| Compound | Symmetry | experimental value | Theory | Energy of formation [eV per atom] |
|---|---|---|---|---|
| BaGa2GeTe5 | P-1 | - | DFT (r2SCAN) | -0.7 |
| Ga2IrO5 | P2/m | - | r²SCAN+rVV10 | -1.6 |
| Mn9RuSn2 | P-3m1 | - | DFT (r2SCAN) | 0.0 |
| Cu2SiO3 | P21 | - | DFT (r2SCAN) | -1.7 |
| ZrTi2C | P6_3/mmc | - | DFT (r2SCAN) | -0.5 |
| Cr3Co7Ga6 | R-3m | - | DFT (r2SCAN) | -0.1 |
| Co2FeRuS5 | P2_1 | - | r²SCAN+rVV10 | -0.5 |
| Ba2CuNiMn2N3 | Immm | - | DFT (r2SCAN) | -0.4 |
| Mn3MoN4 | R-3m | - | DFT (r2SCAN) | -0.6 |
| Mn2ZnGaGe2 | P4mm | - | DFT (r2SCAN) | -0.1 |
| CrRhSn2 | P21 | - | DFT (r2SCAN) | -0.1 |
| LiHgGa3Sb4 | P-43m | - | r²SCAN+rVV10 | -0.2 |
| HfFe3Ag2As4 | R-3m | - | r²SCAN+rVV10 | -0.2 |
| AsTeCl | P3c1 | - | r²SCAN+rVV10 | -0.4 |
| LiFeAlH6 | R3 | - | DFT (r2SCAN) | -0.2 |
| Zn2MnWS6 | P-3 | - | r²SCAN+rVV10 | -0.8 |
| Li4BeSe3 | I4_1/a | - | HSEsol | -1.2 |
| Mn6RhAl | Amm2 | - | DFT (r2SCAN) | -0.2 |
| MgSc2TiS6 | R-3 | - | DFT (r2SCAN) | -1.9 |
| PdTiO4 | Cmmm | - | HSEsol | -1.8 |
| ZrGe3 | Pmma | - | DFT (r2SCAN) | -0.4 |
| MgHfPt2Sb2 | R3m | - | r²SCAN+rVV10 | -0.9 |
| CrNbRuSe6 | Cm | - | r²SCAN+rVV10 | -0.6 |
| Al2S3 | R3m | Al2S3 (P61): formation enthalpy -724 kJ/mol (single crystal, 298 K) | r²SCAN+rVV10 | -1.2 |
| zinc-blende GeSi | F-43m | - | hybrid DFT (HSE06) | 0.0 |
| Ba5TeS4 | R-3m | - | r²SCANh | -2.4 |
| NbPd3Te3 | P6_3/mcm | - | r²SCAN+rVV10 | -0.3 |
| SrCoN | Cmcm | - | DFT (r2SCAN) | -0.6 |
| Sr3Cu2O4 | Cmcm | - | DFT (r2SCAN) | -2.1 |
| paramelaconite (Cu4O3) | - | - | r²SCAN+U | -0.7 |
| In2IrO5 | C2/m | - | DFT (r2SCAN) | -1.4 |
| Cu2Sc3S3 | I4/mmm | - | DFT (r2SCAN) | -1.4 |